Computed values

Crystal	Space group	Case	Functional	Remark	Average electron effective mass [m_e]
ferroelectric LiTaO₃	R3c, No. 161	-	r2SCAN meta-GGA	doubtful	0.99
tetragonal Al1 Ga1 P2	P4̄m2, No. 115	1:1 superlattice	PBEsol+D3(BJ)	-	0.40
trigonal Br1 Cd2 Cl1 H2 O2	P3m1, No. 156	3:3 superlattice	GGA-PBE	-	0.29
tetragonal Al1 Ga1 La2 O6	P4/mmm, No. 123	1:1 superlattice	GGA-PBEsol	-	0.54
hexagonal Cd1 Cl1 H1 O1	P6₃mc, No. 186	-	GGA-PBE	-	0.31
orthorhombic Ag2 Al1 In1 Te4	P222₁, No. 17	2:2 superlattice	DFT-LDA	-	0.06
tetragonal F8 Mg1 Sr2 Zn1	P4/mmm, No. 123	1:1 superlattice	GGA-PBEsol	-	0.61
CsKPtC2	P2/c	2 + 2 superlattice	r2SCAN meta-GGA	-	0.35